Relaxed structures from a DFT study of CH3CH(CH3)OH adsorbed on Mo(110) precovered with 1.1 PhMe per nm²

They can include metastable forms and reference structures, such as a clean host or a free molecule. Learned potentials proposed many of the starting structures, and made any amorphous part.

A slab (C17H24Mo100O), relaxed in rev-vdW-DF2 with the first 50 atoms held:
142
Lattice="13.6343 0 0 -4.5448 12.8545 0 0 0 25" pbc="T T F"
Mo 0 0 6
Mo 2.727 0 6
Mo 5.454 0 6
Mo 8.181 0 6
Mo 10.907 0 6
Mo -0.909 2.571 6
Mo 1.818 2.571 6
Mo 4.545 2.571 6
Mo 7.272 2.571 6
Mo 9.998 2.571 6
Mo -1.818 5.142 6
Mo 0.909 5.142 6
Mo 3.636 5.142 6
Mo 6.363 5.142 6
Mo 9.089 5.142 6
Mo -2.727 7.713 6
Mo 0 7.713 6
Mo 2.727 7.713 6
Mo 5.454 7.713 6
Mo 8.181 7.713 6
Mo -3.636 10.284 6
Mo -0.909 10.284 6
Mo 1.818 10.284 6
Mo 4.545 10.284 6
Mo 7.272 10.284 6
Mo 0.909 1.286 8.226
Mo 3.636 1.286 8.226
Mo 6.363 1.286 8.226
Mo 9.089 1.286 8.226
Mo 11.816 1.286 8.226
Mo 0 3.856 8.226
Mo 2.727 3.856 8.226
Mo 5.454 3.856 8.226
Mo 8.181 3.856 8.226
Mo 10.907 3.856 8.226
Mo -0.909 6.427 8.226
Mo 1.818 6.427 8.226
Mo 4.545 6.427 8.226
Mo 7.272 6.427 8.226
Mo 9.999 6.427 8.226
Mo -1.818 8.998 8.226
Mo 0.909 8.998 8.226
Mo 3.636 8.998 8.226
Mo 6.363 8.998 8.226
Mo 9.089 8.998 8.226
Mo -2.727 11.569 8.226
Mo 0 11.569 8.226
Mo 2.727 11.569 8.226
Mo 5.454 11.569 8.226
Mo 8.181 11.569 8.226
Mo 2.73 0.007 10.444
Mo 8.184 0 10.44
Mo 1.807 2.575 10.448
Mo 0.914 5.14 10.439
Mo 6.36 5.136 10.444
Mo 10.902 7.715 10.441
Mo 1.817 10.284 10.449
Mo 10.905 0.013 10.464
Mo 4.538 2.576 10.46
Mo 7.284 2.561 10.455
Mo 9.999 2.577 10.454
Mo 12.726 2.558 10.452
Mo -1.813 5.135 10.469
Mo 9.086 5.143 10.456
Mo 3.632 5.156 10.452
Mo 0.009 7.712 10.471
Mo 2.739 7.717 10.453
Mo 5.462 7.701 10.458
Mo 8.166 7.721 10.457
Mo -3.635 10.285 10.452
Mo -0.91 10.289 10.458
Mo 4.543 10.278 10.473
Mo 7.263 10.286 10.46
Mo -4.531 12.847 10.454
Mo 0.923 12.846 10.455
Mo 3.636 8.945 12.548
Mo 0.937 1.269 12.592
Mo 3.645 1.259 12.571
Mo 11.862 1.295 12.554
Mo 5.486 3.853 12.571
Mo 8.175 3.902 12.573
Mo 10.898 3.864 12.578
Mo 4.56 6.394 12.586
Mo 7.283 6.426 12.587
Mo 10.003 6.44 12.603
Mo -0.971 6.468 12.62
Mo -1.823 8.992 12.605
Mo 0.897 9.004 12.575
Mo 9.122 9.006 12.576
Mo -2.728 11.559 12.616
Mo -0.049 11.563 12.566
Mo 5.483 11.567 12.635
Mo 8.213 11.577 12.587
Mo 6.357 1.282 12.65
Mo 9.097 1.303 12.712
Mo 0.013 3.863 12.671
Mo 1.814 6.402 12.68
Mo 6.366 8.991 12.691
Mo 2.724 11.553 12.717
Mo 2.751 3.839 12.751
C 0.218 5.606 14.618
C 4.233 11.531 14.739
C 6.745 0.083 14.773
C 7.573 1.284 14.783
C 1.231 3.35 14.812
C 2.675 5.371 14.824
C 5.064 12.735 14.767
C 9.003 1.176 14.93
C 2.583 3.911 14.922
C 0.054 4.176 14.855
H -0.664 6.234 14.883
C 1.517 6.224 14.861
H 7.467 9.617 14.928
C 2.795 11.623 14.928
O 6.596 9.152 14.984
H 5.719 0.181 15.142
H 7.117 2.214 15.137
H 4.696 10.606 15.096
H 6.095 12.63 15.118
H 1.125 2.309 15.15
H 3.626 5.798 15.168
H -0.859 3.798 15.319
H 6.953 7.123 15.29
H 1.574 7.201 15.347
H 9.555 1.973 15.427
H 3.581 2.106 15.59
H 4.61 3.558 15.604
H 2.485 9.583 15.57
H 1.014 10.586 15.594
H 4.564 7.764 15.7
C 3.587 3.191 15.794
C 2.1 10.594 15.785
C 6.692 8.009 15.906
H 8.763 8.386 16.413
C 5.313 7.829 16.505
H 3.356 3.342 16.867
C 7.79 8.27 16.916
H 2.263 10.804 16.859
H 5.271 6.902 17.097
H 5.055 8.679 17.156
H 7.576 9.177 17.503
H 7.87 7.419 17.609

A slab (C17H24Mo100O), relaxed in rev-vdW-DF2 with the first 50 atoms held:
142
Lattice="13.6343 0 0 -4.5448 12.8545 0 0 0 25" pbc="T T F"
Mo 0 0 6
Mo 2.727 0 6
Mo 5.454 0 6
Mo 8.181 0 6
Mo 10.907 0 6
Mo -0.909 2.571 6
Mo 1.818 2.571 6
Mo 4.545 2.571 6
Mo 7.272 2.571 6
Mo 9.998 2.571 6
Mo -1.818 5.142 6
Mo 0.909 5.142 6
Mo 3.636 5.142 6
Mo 6.363 5.142 6
Mo 9.089 5.142 6
Mo -2.727 7.713 6
Mo 0 7.713 6
Mo 2.727 7.713 6
Mo 5.454 7.713 6
Mo 8.181 7.713 6
Mo -3.636 10.284 6
Mo -0.909 10.284 6
Mo 1.818 10.284 6
Mo 4.545 10.284 6
Mo 7.272 10.284 6
Mo 0.909 1.286 8.226
Mo 3.636 1.286 8.226
Mo 6.363 1.286 8.226
Mo 9.089 1.286 8.226
Mo 11.816 1.286 8.226
Mo 0 3.856 8.226
Mo 2.727 3.856 8.226
Mo 5.454 3.856 8.226
Mo 8.181 3.856 8.226
Mo 10.907 3.856 8.226
Mo -0.909 6.427 8.226
Mo 1.818 6.427 8.226
Mo 4.545 6.427 8.226
Mo 7.272 6.427 8.226
Mo 9.999 6.427 8.226
Mo -1.818 8.998 8.226
Mo 0.909 8.998 8.226
Mo 3.636 8.998 8.226
Mo 6.363 8.998 8.226
Mo 9.089 8.998 8.226
Mo -2.727 11.569 8.226
Mo 0 11.569 8.226
Mo 2.727 11.569 8.226
Mo 5.454 11.569 8.226
Mo 8.181 11.569 8.226
Mo 8.18 0 10.432
Mo 1.818 2.565 10.444
Mo 10.001 2.572 10.441
Mo 6.357 5.142 10.442
Mo -1.81 5.15 10.447
Mo -0.009 7.703 10.449
Mo 5.456 7.712 10.443
Mo -3.634 10.292 10.448
Mo 1.814 10.285 10.437
Mo 5.475 0 10.457
Mo 10.888 0.001 10.462
Mo 13.618 0.012 10.455
Mo 4.539 2.574 10.452
Mo 7.276 2.561 10.478
Mo 12.716 2.587 10.455
Mo 0.914 5.135 10.47
Mo 3.638 5.145 10.454
Mo 9.101 5.135 10.467
Mo 2.719 7.717 10.465
Mo 8.166 7.721 10.456
Mo 10.903 7.715 10.466
Mo -0.901 10.267 10.451
Mo 4.554 10.286 10.478
Mo 7.273 10.279 10.452
Mo -1.797 12.839 10.459
Mo 0.929 1.281 12.581
Mo 3.61 1.309 12.586
Mo 6.32 1.303 12.585
Mo 0.018 3.842 12.589
Mo 2.732 3.853 12.614
Mo 5.445 3.86 12.605
Mo 8.121 3.896 12.607
Mo -0.906 6.428 12.573
Mo 1.822 6.405 12.586
Mo 4.53 6.404 12.592
Mo 7.269 6.421 12.576
Mo 9.994 6.452 12.587
Mo -1.828 9.017 12.592
Mo 3.685 8.956 12.588
Mo 9.108 9.013 12.576
Mo -2.744 11.574 12.59
Mo 5.504 11.562 12.572
Mo 8.214 11.554 12.586
Mo 9.111 1.288 12.662
Mo 11.85 1.267 12.736
Mo 10.9 3.849 12.694
Mo 0.909 9.011 12.683
Mo 6.346 8.993 12.711
Mo -0.026 11.584 12.747
Mo 2.713 11.565 12.656
C 9.333 3.075 14.58
C 2.518 9.829 14.618
C 11.774 2.871 14.837
H 8.441 3.694 14.846
C 0.059 10.037 14.835
C 2.674 11.264 14.839
C 1.483 12.073 14.797
C 10.337 0.831 14.874
C 11.659 1.421 14.926
C 9.16 1.643 14.851
C 10.617 3.734 14.873
C 1.227 9.201 14.866
H 3.405 9.212 14.88
C 0.137 11.499 14.922
O 6.579 9.013 14.994
H 7.391 9.575 14.973
H 6.114 0.262 15.135
H 7.226 7.035 15.13
H -0.909 3.3 15.182
H -0.884 9.596 15.184
H 5.707 12.645 15.213
H 8.244 1.29 15.329
H 1.178 8.215 15.333
H 3.573 11.644 15.328
H 12.469 0.859 15.397
H 9.857 5.698 15.389
H 3.675 0.448 15.589
H 11.61 5.496 15.645
H 4.78 7.177 15.551
H -1.891 11.849 15.607
C 10.637 4.985 15.716
C 6.825 7.817 15.816
C -0.868 12.218 15.792
C 5.492 7.369 16.37
H 8.817 8.447 16.391
H 10.45 4.742 16.781
H 5.617 6.432 16.933
C 7.87 8.139 16.865
H -0.634 12.068 16.865
H 5.069 8.134 17.039
H 8.075 7.247 17.475
H 7.523 8.943 17.532

A slab (C17H24Mo100O), relaxed in rev-vdW-DF2 with the first 50 atoms held:
142
Lattice="13.6343 0 0 -4.5448 12.8545 0 0 0 25" pbc="T T F"
Mo 0 0 6
Mo 2.727 0 6
Mo 5.454 0 6
Mo 8.181 0 6
Mo 10.907 0 6
Mo -0.909 2.571 6
Mo 1.818 2.571 6
Mo 4.545 2.571 6
Mo 7.272 2.571 6
Mo 9.998 2.571 6
Mo -1.818 5.142 6
Mo 0.909 5.142 6
Mo 3.636 5.142 6
Mo 6.363 5.142 6
Mo 9.089 5.142 6
Mo -2.727 7.713 6
Mo 0 7.713 6
Mo 2.727 7.713 6
Mo 5.454 7.713 6
Mo 8.181 7.713 6
Mo -3.636 10.284 6
Mo -0.909 10.284 6
Mo 1.818 10.284 6
Mo 4.545 10.284 6
Mo 7.272 10.284 6
Mo 0.909 1.286 8.226
Mo 3.636 1.286 8.226
Mo 6.363 1.286 8.226
Mo 9.089 1.286 8.226
Mo 11.816 1.286 8.226
Mo 0 3.856 8.226
Mo 2.727 3.856 8.226
Mo 5.454 3.856 8.226
Mo 8.181 3.856 8.226
Mo 10.907 3.856 8.226
Mo -0.909 6.427 8.226
Mo 1.818 6.427 8.226
Mo 4.545 6.427 8.226
Mo 7.272 6.427 8.226
Mo 9.999 6.427 8.226
Mo -1.818 8.998 8.226
Mo 0.909 8.998 8.226
Mo 3.636 8.998 8.226
Mo 6.363 8.998 8.226
Mo 9.089 8.998 8.226
Mo -2.727 11.569 8.226
Mo 0 11.569 8.226
Mo 2.727 11.569 8.226
Mo 5.454 11.569 8.226
Mo 8.181 11.569 8.226
Mo -0.895 2.575 10.441
Mo 4.545 2.566 10.444
Mo 7.257 2.586 10.448
Mo 6.369 5.141 10.44
Mo -2.728 7.716 10.444
Mo 4.551 10.276 10.437
Mo -1.816 12.839 10.443
Mo 6.368 12.847 10.434
Mo -0.003 0.016 10.461
Mo 5.439 0.006 10.454
Mo 8.171 0.003 10.471
Mo 1.829 2.558 10.48
Mo 10.007 2.555 10.458
Mo 0.907 5.141 10.454
Mo 3.637 5.134 10.474
Mo 9.087 5.13 10.459
Mo 11.807 5.132 10.45
Mo 0.009 7.716 10.467
Mo 2.722 7.713 10.467
Mo 5.462 7.709 10.461
Mo 8.191 7.703 10.454
Mo -0.891 10.279 10.463
Mo 1.824 10.291 10.455
Mo 7.263 10.284 10.458
Mo 9.989 10.295 10.468
Mo -0.959 6.4 12.545
Mo 0.924 1.265 12.585
Mo 9.07 1.314 12.574
Mo -0.006 3.859 12.588
Mo 2.666 3.915 12.617
Mo 8.2 3.851 12.589
Mo 10.91 3.866 12.588
Mo 4.551 6.439 12.579
Mo 7.279 6.422 12.585
Mo 9.99 6.427 12.612
Mo -1.82 8.961 12.612
Mo 0.874 8.989 12.646
Mo 3.662 9.015 12.559
Mo 6.402 8.98 12.577
Mo 9.124 8.959 12.597
Mo -2.698 11.547 12.57
Mo 0.023 11.538 12.596
Mo 2.734 11.548 12.559
Mo 3.65 1.286 12.685
Mo 6.392 1.259 12.746
Mo 11.815 1.276 12.692
Mo 5.451 3.839 12.696
Mo 1.874 6.43 12.67
Mo 8.218 11.542 12.741
Mo 5.485 11.562 12.682
C 10.263 0.523 14.582
C 3.871 3.061 14.585
O 1.208 7.693 14.622
H 0.246 7.444 14.698
C 12.704 0.302 14.817
H 9.383 1.156 14.841
C 6.311 2.846 14.844
H 2.982 3.688 14.844
C 4.863 0.812 14.883
C 11.552 1.177 14.867
C 6.191 1.397 14.932
C 3.695 1.636 14.871
C 5.16 3.716 14.873
C 6.709 11.127 14.899
C 8.035 11.708 14.931
C 5.539 11.949 14.867
H 0.024 0.728 15.158
H 7.263 3.275 15.188
H 3.769 8.243 15.182
H 6.611 10.091 15.243
H 0.218 12.628 15.22
H 2.77 1.277 15.327
H 4.617 11.598 15.336
H 6.989 0.835 15.425
H 10.802 3.133 15.424
H 4.398 5.669 15.407
H 2.799 9.736 15.423
H 8.844 11.143 15.397
H 12.557 2.93 15.642
C 11.587 2.416 15.726
C 5.181 4.958 15.73
H 6.151 5.475 15.66
C 3.035 8.743 15.842
C 1.777 7.92 15.983
H 2.013 6.912 16.366
H 0.437 9.563 16.392
H 11.42 2.16 16.791
H 4.996 4.705 16.793
C 0.71 8.589 16.828
H 3.507 8.876 16.828
H -0.198 7.97 16.897
H 1.089 8.752 17.848

A slab (C17H24Mo100O), relaxed in rev-vdW-DF2 with the first 50 atoms held:
142
Lattice="13.6343 0 0 -4.5448 12.8545 0 0 0 25" pbc="T T F"
Mo 0 0 6
Mo 2.727 0 6
Mo 5.454 0 6
Mo 8.181 0 6
Mo 10.907 0 6
Mo -0.909 2.571 6
Mo 1.818 2.571 6
Mo 4.545 2.571 6
Mo 7.272 2.571 6
Mo 9.998 2.571 6
Mo -1.818 5.142 6
Mo 0.909 5.142 6
Mo 3.636 5.142 6
Mo 6.363 5.142 6
Mo 9.089 5.142 6
Mo -2.727 7.713 6
Mo 0 7.713 6
Mo 2.727 7.713 6
Mo 5.454 7.713 6
Mo 8.181 7.713 6
Mo -3.636 10.284 6
Mo -0.909 10.284 6
Mo 1.818 10.284 6
Mo 4.545 10.284 6
Mo 7.272 10.284 6
Mo 0.909 1.286 8.226
Mo 3.636 1.286 8.226
Mo 6.363 1.286 8.226
Mo 9.089 1.286 8.226
Mo 11.816 1.286 8.226
Mo 0 3.856 8.226
Mo 2.727 3.856 8.226
Mo 5.454 3.856 8.226
Mo 8.181 3.856 8.226
Mo 10.907 3.856 8.226
Mo -0.909 6.427 8.226
Mo 1.818 6.427 8.226
Mo 4.545 6.427 8.226
Mo 7.272 6.427 8.226
Mo 9.999 6.427 8.226
Mo -1.818 8.998 8.226
Mo 0.909 8.998 8.226
Mo 3.636 8.998 8.226
Mo 6.363 8.998 8.226
Mo 9.089 8.998 8.226
Mo -2.727 11.569 8.226
Mo 0 11.569 8.226
Mo 2.727 11.569 8.226
Mo 5.454 11.569 8.226
Mo 8.181 11.569 8.226
Mo 4.548 2.567 10.449
Mo 12.723 2.566 10.439
Mo 0.91 5.144 10.431
Mo 6.362 5.135 10.448
Mo 9.086 5.146 10.446
Mo 2.725 7.716 10.436
Mo -3.628 10.287 10.444
Mo 4.55 10.296 10.449
Mo 6.357 12.843 10.447
Mo 0.904 12.851 10.446
Mo 2.709 0.014 10.459
Mo 8.178 0.003 10.465
Mo 13.615 0.002 10.45
Mo 1.811 2.591 10.458
Mo 7.258 2.582 10.458
Mo 10.007 2.565 10.465
Mo -1.808 5.142 10.477
Mo 3.639 5.132 10.481
Mo 0.007 7.692 10.456
Mo 5.448 7.718 10.467
Mo 8.18 7.71 10.452
Mo 10.902 7.718 10.451
Mo -0.887 10.27 10.459
Mo 1.838 10.28 10.451
Mo 7.278 10.28 10.471
Mo 3.657 1.253 12.581
Mo 6.357 1.275 12.581
Mo 9.068 1.285 12.582
Mo 2.753 3.808 12.568
Mo 8.193 3.865 12.581
Mo 10.857 3.899 12.612
Mo 4.604 6.406 12.587
Mo 7.292 6.449 12.595
Mo 9.992 6.431 12.61
Mo -0.939 6.464 12.584
Mo -1.849 9.014 12.584
Mo 6.386 9.003 12.589
Mo 9.092 8.992 12.613
Mo -2.717 11.55 12.584
Mo -0.008 11.581 12.585
Mo 2.708 11.576 12.591
Mo 5.453 11.568 12.577
Mo 8.202 11.559 12.585
Mo 0.929 1.262 12.74
Mo 11.828 1.29 12.684
Mo -0.001 3.839 12.657
Mo 5.457 3.855 12.718
Mo 1.816 6.444 12.653
Mo 0.886 9.02 12.746
Mo 3.623 8.993 12.685
C 12.069 3.073 14.618
C 3.396 7.222 14.619
C 13.084 0.824 14.839
C 0.894 2.843 14.788
C -0.264 3.697 14.84
C 2.097 6.59 14.836
C 0.934 7.439 14.797
C 2.37 9.466 14.834
C 0.803 1.383 14.916
C 11.908 1.646 14.868
H 11.19 3.705 14.884
H 4.278 6.599 14.881
C 3.551 8.649 14.87
C 1.02 8.899 14.92
O 5.56 4.003 14.976
H 1.852 3.275 15.116
H 6.254 4.677 15.145
H -0.019 7.005 15.136
H 2.467 10.504 15.179
H 8.438 12.641 15.186
H 10.994 1.27 15.332
H -0.205 4.67 15.331
H 2.044 5.616 15.327
H 4.463 9.029 15.334
H 5.241 2.055 15.467
H 2.842 1.014 15.558
H 7.675 2.485 15.646
H -1.017 9.242 15.586
H 0.009 10.691 15.603
H -2.752 12.439 15.616
C 1.817 0.674 15.786
C 0.004 9.605 15.79
C 5.592 2.952 16.007
C 7.015 2.747 16.489
H 3.611 3.502 16.689
H 1.617 0.863 16.859
H 0.223 9.437 16.863
H 7.4 3.658 16.977
C 4.614 3.328 17.105
H 7.05 1.928 17.223
H 4.94 4.241 17.626
H 4.543 2.515 17.843
